First-principles data

- non-crystalline In-Zn oxide of metal composition In:Zn = 1:5, Zn atom (neighbours O at 1.88 and 1.89 Å; nearest metal Zn at 2.48 Å; 2.3 Å from the defect) with the most spin in its sphere at an O vacancy (charge +1; the missing O was bonded to 1 In and 3 Zn; nearest metals Zn at 1.7 Å, Zn at 2.3 Å, Zn at 2.4 Å, In at 2.6 Å and Zn at 3.3 Å): HSE06 on r2SCAN geometries (remark: not checked against measurements; a learned potential made the glass; the isotropic part lacks core polarization; this form is never the stable one in HSE06) isotropic HFCC of ⁶⁷Zn 352 MHz, smallest-magnitude principal component of the zinc-67 hyperfine interaction 340 MHz, principal ⁶⁷Zn hyperfine coupling constant of intermediate magnitude 343 MHz, principal value of A(⁶⁷Zn) with the largest magnitude 371 MHz
- Rb + Te system (two neutral atoms in free space), lowest electronic state found, spin-unrestricted: scalar-relativistic r2SCAN expectation value of the total spin-squared operator S² at r = 1.3 Å 0.75, expectation value of the total spin-squared operator S² at r = 1.4 Å 0.75, expectation value of the total spin-squared operator S² at r = 1.5 Å 0.75, expectation value of the total spin-squared operator S² at r = 1.6 Å 0.75, expectation value of the total spin-squared operator S² at r = 1.8 Å 0.75, expectation value of the total spin-squared operator S² at r = 2 Å 0.75
- α-AlF3(01-12) with one added AlF3 unit, reaction Al(acac)* + 2 F* → AlF2(acac)(g) at the added Al atom (originally bonded to 5 F), 1.92 nm² cell: HSE06-D3(BJ)//r2SCAN+rVV10 (remark: not checked against measurements; a state may be metastable) energy required for desorption of the etch product 2.67 eV
- NbAs (niobium arsenide) in #109, free-standing (001) slab, 1.18 nm thick,, 8 atomic layers, unlike faces with the top one Nb-terminated, with 8.3 H atoms/nm² adsorbed in an ordered layer on the top face, 300 K, current along the less conductive in-plane <100> axis: PBEsol on rescaled r2SCAN geometries (remark: not checked against measurements; functionals differ widely on its moments) width-normalized ballistic conductance at ΔE_F = -0.2 eV 5.59 G₀/nm, width-normalized ballistic conductance at ΔE_F = -0.1 eV 5.31 G₀/nm, width-normalized ballistic conductance at ΔE_F = +0.1 eV 3.73 G₀/nm, width-normalized ballistic conductance at ΔE_F = +0.2 eV 2.28 G₀/nm
- bixbyite indium oxide, chlorine interstitial defect (Clᵢ): HSE06 d_min(Cl–O), q = +3 1.57 Å, d_min(Cl–O), q = +1 1.80 Å, d_min(Cl–In), q = -1 2.44 Å
- InGaZnO₄ (IGZO) in #10, complex of nitrogen at the oxygen position and tin at the gallium position (N_{O}–Sn_{Ga}), Ga and Zn ordered in rows, charge +1, spin 1/2, on the O site with 2 Ga and 2 Zn at a mean 2.03 Å, about C1 symmetry, nucleus: Zn with 3 O at 1.95 to 1.99 Å and 1 N at 1.98 Å, 1.98 Å from the atom with the most spin: r2SCAN on HSE06 geometries quadrupole coupling constant of ⁶⁷Zn 8.86 MHz, site spin magnetisation (Voronoi-cell integration) 0.008 electrons
- H-terminated Si(100)-(2×1) (one H per dimer atom), ordered monolayer of the alkene C8H7F9 (Si-H* + R-CH=CH2 → Si-CH2CH2R*, R = 1H,1H,2H,2H-perfluorohexyl), 3.38 molecules per nm², 2 per cell: BEEF-vdW on rev-vdW-DF2 geometries (remark: this kind of calculation missed its lab check; such changes were mostly too negative) coating-induced work function change Δφ from the vacuum level shift under flat-band conditions 0.59 eV
- 3-cation-layer free-standing (0001) slab of hexagonal wurtzite ZnO (P63mc), 2×2 cell, with 1 × (O²⁻ added on the positive face and O²⁻ taken off on the negative face) per 36 Å² cell: HSE06 on r2SCAN+rVV10 geometries (remark: this method missed its lab check; the k-mesh can miss a band edge) ionization energy (IE) from the bulk VBM at the face with positive polarization charge 7.54 eV, bulk-referenced IP on the negative side of the polarization 7.64 eV